According to HSE06 hybrid DFT, Dy2Sn2O7 (Fd-3m) (remark: 4f levels left out) has a computed direct gap Eg^dir of 4.54 eV.
At the HSEsol level, NaCd26Se26At (R3m) shows a total magnetic moment per atom of 0.0 μ_B/atom.
At the r2SCAN+rVV10 level, Bi16MoSb15Te48 (Cm) shows a volume of 34 Å^3/atom.
According to HSE06 hybrid DFT, monoclinic magnesium nickel hydride has a computed bandgap energy of 2.5 eV. Experimentally, Mg2NiH4 (C2/c) has a band gap of 1.68 eV (low-temperature monoclinic, powder, resistivity and reflection).
According to HSE06 hybrid DFT, ordered ZnGeAs1.5P0.5 (C2) has a computed direct gap Eg^dir of 1.35 eV.
At the r2SCAN meta-GGA level, the (130) surface plane of HfW2B3 (Cmcm) shows a surface formation energy of 2.9 J m⁻².
According to r2SCAN meta-GGA, B-phase vanadium dioxide has a weighted surface energy of the Wulff shape of 0.74 J m⁻², a fraction of the Wulff shape covered by the predominant {hkl} family of 38 %, a flatness of the minimum-surface-energy crystal shape of 1.12, a degree of elongation of the equilibrium particle shape of 1.12, a particle sphericity from the Wulff construction of 0.85 and a 5 nm particle formation energy of -2.565 eV per atom.
According to r2SCAN meta-GGA, the (111) surface plane of Y7Ga16Sb (Amm2) (alt. termination) has a surface formation energy of 0.9 J m⁻².
According to r2SCAN+rVV10, SnP4O11 (C2/m) has a formation energy of -2.1 eV per atom.
According to r2SCAN meta-GGA, Nb12WC13 (R-3) has a shear modulus of 211 GPa and an elastic modulus of 518 GPa.
According to r2SCAN meta-GGA, Zr3Ta2Sn3 (P6_3/mcm) has a bulk modulus B0 of 132 GPa.
At the TASK level, Pb3TiO6 (Cmc21) shows a computed TASK lowest direct band gap minus fundamental band gap of 0.16 eV.
At the r2SCAN meta-GGA level, Re3I5Cl4 (P21/m) shows a shear modulus of 2 GPa and an elastic modulus of 6 GPa.
According to DFT (PBEsol), the (100) surface plane of B2 TiRe has a surface formation energy of 3.2 J m⁻².
At the an optimally tuned hybrid (PBE-based, with a spin-orbit correction) level, Na2Pb2TeSe2 (R-3m) shows a computed Eg^dir − Eg (optimally tuned hybrid) of 0.00 eV.
According to r2SCAN meta-GGA, MgHfO3 (magnesium hafnate) (R-3) has a ρ of 7.27 g/cm3, an energy relative to competing phases of 56 meV atom⁻¹ and a cohesive energy Ec of 6.73 eV per atom.
According to r2SCAN+rVV10, La5AsSe4 (I4/mmm) has a shear modulus of 38 GPa and an elastic modulus of 98 GPa.
According to r2SCAN+rVV10, KCuSe (P6_3/mmc) has a formation energy of -0.8 eV per atom.
At the r2SCAN meta-GGA level, Ac3Ta3N8 (P4/mbm) shows a formation energy of -1.5 eV per atom.
According to r2SCAN+rVV10, Ca2Hg5In (Pmmn) has a bulk modulus B0 of 49 GPa.
According to DFT (PBEsol), Ta2WS6 (P6_3/mcm) has a volume of 19 Å^3/atom.
According to r2SCAN meta-GGA, Li8NbO6 (P-1) has a bulk modulus B0 of 105 GPa.
According to r2SCAN meta-GGA, the (11-20) surface plane of Y2AgAlO5 (P-6m2) has a surface formation energy of 1.0 J m⁻².
According to r2SCAN+rVV10, Nb3WC4 (Pm-3m) has a ρ of 9.68 g/cm3, an energy relative to competing phases of 117 meV atom⁻¹, a cohesive energy Ec of 7.88 eV per atom and a density of states at the Fermi energy of 0.38 per eV per atom.